Calculated properties

AlCo in Pm-3m (under (110)[001] shear, all other stress components relaxed) was studied in r2SCAN (remark: this method missed its lab check; run without spin, though a magnetic state lies lower at the highest stress), where its ideal shear strength (first maximum of the true stress) equals 26.2 GPa and its theoretical shear strength normalised by the shear modulus equals 0.159.